{"compound": "reaction H2* → 2 H* on Ru(0001) precovered with 1.3 PhEt per nm²", "system": "1.59 nm² cell, PhEt: ethylbenzene", "method": "r2SCAN+rVV10//rev-vdW-DF2", "remark": "the same calculation in rev-vdW-DF2 missed its lab check on clean surfaces' barriers; the clean surface's cell may differ in width", "TS energy shift, covered minus clean surface, gas-referenced [eV]": 0.06}
{"compound": "the reaction AlH3(N(CH3)3)* → AlH3* + N(CH3)3* on Al/Ni-terminated NiAl(110) precovered with 4.3 CO per nm²", "system": "0.94 nm² cell", "method": "optB88-vdW//rev-vdW-DF2", "remark": "the same calculation in rev-vdW-DF2 missed its lab check on clean surfaces' barriers; the clean surface's value is doubtful", "TS energy shift, covered minus clean surface, gas-referenced [eV]": -0.10}
{"compound": "elementary step MoO₂F* → MoO₂* + F* on C-covered Mo(110) with 7.1 preadsorbed C atoms per nm²", "system": "1.12 nm² of surface per periodic cell", "method": "RPBE//rev-vdW-DF2", "remark": "the layer has a lower arrangement that the search missed; the barrier may be too high, as the path starts above the reactants' lowest state; the surface itself rearranges; the search may have missed a lower arrangement of the layer; may include a further rebuilding of the surface; DFT didn't follow the whole path", "TS energy shift, covered minus clean surface, gas-referenced [eV]": -0.68}
{"compound": "decomposition of *Al(CH₃)₃ to *Al(CH₃)₂ and *CH₃ over Al-terminated θ-CuAl₂(001) already covered by 5.5 Cl adatoms per nm²", "system": "1.46 nm² of surface per periodic cell", "method": "rev-vdW-DF2", "remark": "this method missed its lab check on clean surfaces' barriers; the surface itself rearranges; the layer rearranges into a higher form than its reference, and a lower one may exist; it binds differently on the clean surface", "TS energy shift, covered minus clean surface, gas-referenced [eV]": 0.49}
{"compound": "reaction Ir(MeCp)(cod)* → Ir(cyclo[CCH2CH2CHCHCH2CH2CH])(MeCp)* + H* on Ir(111) precovered with 5.6 NH per nm²", "system": "1.61 nm² cell, cod: 1,5-cyclooctadiene", "method": "RPBE//rev-vdW-DF2", "remark": "the layer has a lower arrangement that the search missed; the search may have missed a lower arrangement of the layer; it binds differently on the clean surface; the clean surface's value is doubtful", "TS energy shift, covered minus clean surface, gas-referenced [eV]": 0.11}
{"compound": "splitting of surface-bound N₂H₄ into 2 surface-bound NH₂ fragments on the (111) face of rhodium already carrying 7.9 NH per square nanometer", "system": "1.01 nm² of surface per periodic cell", "method": "r2SCAN+rVV10//rev-vdW-DF2", "remark": "the same calculation in rev-vdW-DF2 missed its lab check on clean surfaces' barriers; the barrier may be too high, as the path starts above the reactants' lowest state; the layer rearranges into a higher form than its reference, and a lower one may exist; the slab's lower magnetic state isn't used", "TS energy shift, covered minus clean surface, gas-referenced [eV]": 1.36}